WC run on TiAu₄ [#87], +1.5% strain along the [100] axis, no transverse cell relaxation finished: mean density of states in a window of roughly ±0.2 eV centred on EF = 0.689 states/eV per atom
MVS run on Ta₂MoCr [#225] finished: mean density of states in a window of roughly ±0.2 eV centred on EF = 0.932 states/eV per atom, average Fermi velocity = 5.001 10⁵ m/s
DFT-LDA run on Ba₄CaSe₅ [#166] finished: volume per atom = 32.1 Å³ per atom
DFT (PBEsol) run on L12 TiCo3 [Pm-3m], +1.5% biaxial strain in the (001) plane, other dimensions held finished: total magnetic moment per atom = 0.66 μB/atom
HSE06 hybrid DFT run on CsK4CuO2Se [P4/mmm], +1.5% uniaxial strain along [001] finished: calculated band gap Eg = 2.53 eV
HSE06 hybrid DFT run on Ni₂PtCo [#123] (remark: doubtful: the cell isn't fully relaxed) finished: elastic stiffness c13 = 119.2 GPa, elastic stiffness c33 = 245.5 GPa, elastic stiffness c44 = 104.4 GPa, largest local magnetic moment (spin contribution) = 2.513 μ_B, Poisson's ratio νH in the Hill approximation = 0.300, longitudinal wave speed cL in a polycrystal = 4.821 km s⁻¹
DFT (PBEsol) run on SnSbAsO₆ [#149] (remark: without LO-TO splitting) finished: highest-frequency Γ mode without LO–TO splitting = 649 cm^-1
DFT (PBEsol) run on Nb₂CoNi₃Si₄ [#21] finished: mass density = 7.013 g/cc, average nearest-neighbor distance = 2.329 angstrom, unit-cell edge length a = 5.051 angstrom, b = 9.902 angstrom, cell parameter along the c axis = 5.048 angstrom, average distance from Ni to its 4 nearest neighbors = 2.227 angstrom
r2SCAN meta-GGA run on HfFe4Pd [F-43m], +4.5% shear strain between [110] and [001] finished: average nearest-neighbor distance = 2.543 angstrom, shortest Hf nearest-neighbour distance = 2.812 angstrom, largest Hf–ligand distance in the first coordination shell = 3.052 angstrom
PET-OMat-S (machine-learned potential) run on Pd₂RhAl [#123] (remark: without LO-TO splitting) finished: highest-frequency Γ mode without LO–TO splitting = 244 cm^-1
TASK run on TaB₂F₈ [#12] finished: mean density of states in a window of roughly ±0.4 eV centred on EF = 0.329 states/eV per atom
WC run on Pb₅Au₂O₈ [#139] finished: calculated band gap Eg = 0.00 eV